[r2SCAN+rVV10] Bi3Te2S2 (space group No. 12): formation energy = -0.20 eV per atom
[r2SCAN+rVV10] AsPO5 (space group No. 19): formation energy = -1.79 eV per atom
[r2SCANh] magnesium orthotellurate (Mg3TeO6) (space group No. 148): formation energy = -2.34 eV per atom
[r2SCAN] CaCuSi2 (space group No. 11): formation energy = -0.43 eV per atom
[r2SCAN] AgZnPS4 (space group Pna21): formation energy = -0.47 eV per atom
[r2SCAN+U] Sr2Mo3O8 (space group No. 186): formation energy = -2.30 eV per atom
[r2SCAN+rVV10] Tl3Sn2Bi4 (space group No. 66): formation energy = 0.02 eV per atom
[r2SCAN] Mg2SbN3 (space group C2/m): formation energy = -0.53 eV per atom
[r2SCAN] Ti5CuSb3 (space group P63/mcm): formation energy = -0.55 eV per atom
[r2SCAN] Ag2CdGeSe4 (space group No. 33): formation energy = -0.38 eV per atom
[HSE06] Cu4ZrSe4 (space group No. 121): formation energy = -0.69 eV per atom
[r2SCAN0] Sr2O(SO4) (space group No. 12): formation energy = -2.51 eV per atom
[r2SCAN] SrHgAl (space group No. 44): formation energy = -0.46 eV per atom
[r2SCAN+rVV10] Sm3GaO6 (space group No. 36): formation energy = -3.43 eV per atom
[r2SCAN] W2As3 (space group C2/m): formation energy = -0.10 eV per atom
[HSE06] MgZn2Se3 (space group No. 9): formation energy = -1.04 eV per atom
[rev-vdW-DF2] 1T-titanium diselenide (space group No. 164): formation energy = -1.15 eV per atom
[r2SCAN+U] monoclinic lithium metavanadate: formation energy = -2.41 eV per atom
[r2SCAN] ZrTi2Ge (space group Cmcm): formation energy = -0.62 eV per atom
[r2SCAN] Ti4AgIn (space group No. 123): formation energy = -0.12 eV per atom
[r2SCAN+U] inverse trirutile Cr2WO6 (space group No. 136): formation energy = -2.32 eV per atom
[r2SCAN] CaBeGe (space group P-6m2): formation energy = -0.48 eV per atom
[r2SCAN] Ba7Ir6O19 (space group No. 12): formation energy = -1.90 eV per atom
[r2SCAN] ErMgAg (space group No. 189): formation energy = -0.28 eV per atom
[r2SCAN] lithium aluminum oxide (LiAlO2) (space group No. 92): formation energy = -2.97 eV per atom; vs experimental value: formation enthalpy -1188.7 kJ/mol (γ, 298.15 K, solution calorimetry)
[r2SCAN+U] CaV4O10 (space group No. 2): formation energy = -2.60 eV per atom
[r2SCAN+rVV10] GaGe2Bi (space group I-42d): formation energy = 0.11 eV per atom
[r2SCAN] Hf4PdCu (space group No. 123): formation energy = -0.33 eV per atom
[r2SCANh] BaCaTi2O6 (space group No. 107): formation energy = -3.41 eV per atom
[r2SCAN+rVV10] HgInGa3As4S (space group R3m): formation energy = -0.38 eV per atom
[r2SCAN] B2 LiAg: formation energy = -0.16 eV per atom
[r2SCAN] Bi2MgSnO6 (space group No. 146): formation energy = -1.78 eV per atom